Computed values

crystal; symmetry; system; method; remark; result; experimental value
As-doped Ga34In2N36; -; -; HSE06 with charge correction, and PBE+U band edges corrected to HSE06; -; level above the valence edge 0.5121 eV; -
SiBS3; P-3; -; DFT (r2SCAN); -; formation energy -0.50 eV/atom; -
ThNI; R-3m; -; HSE06+D3; -; formation energy -1.89 eV/atom; -
ScOI (001); P4/nmm; -; r²SCAN+D4; -; surface energy 0.11 J/m2; -
PbErBiO4 (lead erbium bismuth oxide); P4_2/m; -; a learned potential, on slabs that it relaxed and DFT didn't; -; "mean surface energy of the equilibrium shape, from slabs that a learned potential relaxed and DFT didn't 0.75 J/m²; share of the equilibrium shape on its main form of face, from slabs that a learned potential relaxed and DFT didn't 39 %; flatness of the equilibrium shape, from slabs that a learned potential relaxed and DFT didn't 1; elongation of the equilibrium shape, from slabs that a learned potential relaxed and DFT didn't 1.13; sphericity of the equilibrium shape, from slabs that a learned potential relaxed and DFT didn't 0.93"; -
InSbO4; I4_1md; -; hybrid DFT (HSE06); -; theoretical least direct gap 2.27 eV; -
intermetallic BaGa4 (112); I4/mmm; -; DFT (PBE); -; surface energy 0.60 J/m2; -
beryllium-doped GaSb with a dopant concentration of 10^18.85 cm⁻³, annealed at 500 °C after growth at 625 °C, an anion share of 0.5 and a hydrogen partial pressure of 10^−3 bar; -; -; VASP (PBEsol with hybrid band edges); in holes, at the solubility limit; log10 of the doping limit per cm³ 19.78; -
Si: the Si(001) surface with 1 C, 2 Cl and 1 Si added, structure c1d6f5; -; -; our DFT code (PBEsol); -; energy from the start -0.68 eV; -
TlGeBO5; C2/c; -; DFT (r2SCAN); -; volume 9.9 Å³/atom; -
V2MoO8; Pc; -; r²SCAN+rVV10; -; "density 3.82 g/cm³; cohesive energy 5.82 eV/atom"; -
threefold O beside Sn and La in polar HfO2 at Δμ(O) = −2 eV; -; -; hybrid DFT (HSE06); -; "depth of the first electron 0.963 eV; optical depth of the first electron 2.25 eV; correlation energy U -0.509 eV; binding energy 0.000934 eV"; -
Ra2CuO2I; R-3m; -; hybrid DFT (HSE06); -; theoretical band gap 3.54 eV; -
KNaMoO4 (potassium sodium molybdenum oxide); Fdd2; -; DFT (PBEsol); -; volume 16.6 Å³/atom; -
RbBa2PdH5 (rubidium barium palladium hydride); I4/mcm; -; DFT (r2SCAN); -; formation energy -0.50 eV/atom; -
RaCeN2 (radium cerium nitride); R-3m; -; r²SCAN, for its lowest face; -; "surface energy 0.30 J/m²; ionisation energy of the face 2.53 eV"; -
20 µm of 4H-BP, doped to 4e15 cm⁻³; -; -; VASP (PBE); an upper limit; log10 of the tunnelling current at breakdown -20 A/cm²; -
BaCuScTe3 (barium copper scandium telluride); Cmcm; -; r²SCAN+rVV10; -; theoretical band gap 0.42 eV; -
SnO2 (tin oxide); P-3m1; -; hybrid DFT (HSE06); -; theoretical band gap 3.40 eV; SnO2 (P42/mnm): band gap = 3.6 eV (bulk)
NdBO3; P2_1/m; -; DFT (r2SCAN); -; formation energy -3.28 eV/atom; -
intermetallic HfZrReCu; F-43m; -; r²SCAN+rVV10; -; volume 17.2 Å³/atom; -
AgCuI2; P-3m1; -; HSE06+D3; -; theoretical band gap 2.57 eV; -
intermetallic Li4PtIn (21-30); P6/mmm; -; DFT (r2SCAN); -; surface energy 0.76 J/m2; -
YPt6B2 (yttrium platinum boride); R-3m; -; DFT (r2SCAN); -; formation energy -0.71 eV/atom; -
intermetallic Dy3Y2Pd2Pb; I-42m; -; DFT (r2SCAN); -; formation energy -0.71 eV/atom; -
Rb2B9C2N7 (100); Amm2; against: water; band alignment in G0W0 (on r²SCAN's bands); -; "margin for making hydrogen at pH 7 by G0W0 4.84 eV; margin for making oxygen at pH 7 by G0W0 -3.35 eV; limiting margin for splitting neutral water by G0W0 -3.35 eV"; -
ZnAl2Ir2O7 (zinc aluminum iridium oxide); R3m; (11-20) facet; DFT (r2SCAN); -; surface energy 2.08 J/m2; -
YAg (B2) at Ag richness 1; -; -; PBE surface energies in the Wulff construction; -; "share of {100} facets 5.85 %; share of the leading facets 45.2 %"; -
K2SiTe3; C2/m; -; DFT (r2SCAN); -; formation energy -0.79 eV/atom; -
HfGeS4; P2/m; neutral missing sulfur atom; r²SCAN+rVV10; -; change of the net moment by a vacancy 0.00 μB; -
LiTlSO4; P63; -; DD-r²SCANH with spin-orbit coupling; -; theoretical band gap 7.33 eV; -
Ge: germanium with 4 O and 1 Sn added, and 1 Ge removed, structure 1e56e3; -; -; our DFT code (PBEsol); -; energy from the start -0.50 eV; -